Calculated properties

With TM, we obtain for a neutral Au vacancy (next to 3 Bi and 5 Sb) in In3Au4Sb3Bi2 (space group Cm) (36-atom cell) a DOS within ~0.4 eV of EF of 0.404 states/eV per atom.